| Formula | Space group | Theory | Bulk modulus [GPa] |
|---|---|---|---|
| monoclinic BiBa$_6$Sb$_2$Br$_3$ | C2/m | DFT-PBEsol | 22 |
| Mg2ZnCo2O5 | Imm2 | MACE-MPA-0 (machine-learned potential) | 122 |
| tetragonal Sn$_4$CdSe$_5$ | I4/m | DFT-PBEsol | 55 |
| rhombohedral AlGa$_2$Tl$_2$As$_5$ | R3m | PET-OMAD-S (machine-learned potential) | 55 |